Q: What does PBEsol give for the (11$\bar{2}$0) facet of ScHfSi in P6$_3$/mmc (9.3 Å thick film)?
A: The density of states within about 0.2 eV of the Fermi energy is 1.167 states/eV per atom.

Task: estimate the r2SCAN result for the (111) facet of ordered Ca$_{0.75}$Sr$_{0.25}$ in Pm$\bar{3}$m (12.9 Å thick film) (remark: doubtful).
Answer: density of states within about 0.2 eV of the Fermi energy 1.342 states/eV per atom

Task: estimate the BLYP result for VNbC$_2$ in R$\bar{3}$m.
Answer: density of states within about 0.2 eV of the Fermi energy 0.450 states/eV per atom and average v$_F$ 4.693 10⁵ m/s

Q: What does PBEsol give for the (001) surface of HfZr2N3 in Immm (9.6 Å film)?
A: The density of states within about 0.2 eV of the Fermi energy is 0.364 states/eV per atom.

Task: estimate the PBE result for the (110) facet of Co in Fm$\bar{3}$m (4.9 Å thick film) (remark: doubtful).
Answer: density of states within about 0.2 eV of the Fermi energy 3.496 states/eV per atom

Q: What does PBEsol give for the (100) surface of Ni2Cu3 in C2/m (3.6 Å film)?
A: The density of states within about 0.2 eV of the Fermi energy is 1.268 states/eV per atom.

Q: What does LDA give for the (110) facet of cubic ZrN (9.7 Å thick film)?
A: The density of states within about 0.2 eV of the Fermi energy is 0.326 states/eV per atom.

Task: estimate the rev-vdW-DF2 result for the (11-20) surface of WC-type MoN in P-6m2 (7.1 Å film).
Answer: density of states within about 0.2 eV of the Fermi energy 0.726 states/eV per atom

Task: estimate the r2SCAN result for Si$_2$CGe in R3m.
Answer: density of states within about 0.2 eV of the Fermi energy 0.096 states/eV per atom

Task: estimate the PBEsol result for the (010) surface of Sn2GeSi in Cm (8.3 Å film) (remark: doubtful).
Answer: density of states within about 0.2 eV of the Fermi energy 0.499 states/eV per atom

Task: estimate the r2SCAN result for the (001) facet of NbPSe in Immm (18.6 Å thick film).
Answer: density of states within about 0.2 eV of the Fermi energy 0.421 states/eV per atom

Task: estimate the r2SCAN result for the (111) surface of alpha′-Ag3In in Pm-3m (9.6 Å film) (remark: doubtful).
Answer: density of states within about 0.2 eV of the Fermi energy 0.390 states/eV per atom